Task: estimate the PBEsol result for ScInN2 (space group P-4m2) (+1% biaxial strain in the (001) plane, other dimensions held).
Answer: me* 0.26 m0

Task: estimate the GW (G0W0@PBE) result for rutile SnO2 (space group P42/mnm).
Answer: theoretical bandgap energy 2.4 eV
Experiment gives it a band gap of 3.7 eV (n-type).

Q: What does LDA give for tetragonal MgZn2Se3 (space group I-4m2)?
A: The theoretical smallest valence-to-conduction band gap at the same k-point is 1.613 eV.

Q: What does PBEsol give for trigonal SrSn2Si2 (space group P-3m1)?
A: The DOS within ~0.2 eV of EF is 0.262 states/eV per atom, the Drude plasma energy ħω_p averaged over directions is 4.054 eV, the ωp (basal plane) is 4.676 eV, the free-carrier plasma energy in the c direction is 2.360 eV, the direction-averaged resistivity scaling figure of merit (ρ0λ) is 25.55 10⁻¹⁶ Ω m² and the ρλ perpendicular to the c-axis is 19.87 10⁻¹⁶ Ω m².

Task: estimate the PBEsol result for hexagonal Li7Mg (space group P-6m2).
Answer: B0 16 GPa

Task: estimate the r2SCAN result for trigonal MoTaCN (space group P3m1).
Answer: electrical resistivity at 300 K 40 uOhm cm

Q: What does GFN1-xTB (tight binding) give for cubic BN (boron nitride) (space group F-43m) ((001) in-plane biaxial strain of -1.5%)?
A: The lowest ω_opt(Γ) (< 0 if imaginary) is 1025 1/cm.

Q: What does PBEsol give for cubic MgAl (space group Fd-3m) (at the lattice parameters of LiAl)?
A: The DOS within ~0.2 eV of EF is 0.407 states/eV per atom.

Q: What does PBEsol give for 9R metallic lithium?
A: The electrical resistivity at 300 K is 10 uOhm cm.
In the lab, Li (Im-3m) shows a resistivity of 8.47 μΩ cm (273 K, electrical conductivity).

Q: What does PBEsol give for hexagonal LaAuGe (space group P6_3mc) ((0001) in-plane biaxial strain of -1.5%) (remark: doubtful)?
A: The DOS within ~0.2 eV of EF is 0.274 states/eV per atom.

Q: What does PBEsol give for magnesite (magnesium carbonate) (space group R-3c)?
A: The theoretical bandgap energy is 5.0 eV.

Q: What does PBEsol give for rhombohedral RbScS2 (space group R-3m)?
A: The arithmetic mean of the Voigt and Reuss shear moduli is 32.52 GPa, the modulus of elasticity (Hill average) is 80.77 GPa, the single-crystal elastic constant C11 is 96.82 GPa, the single-crystal elastic constant C12 is 27.59 GPa and the single-crystal elastic constant C13 is 29.31 GPa.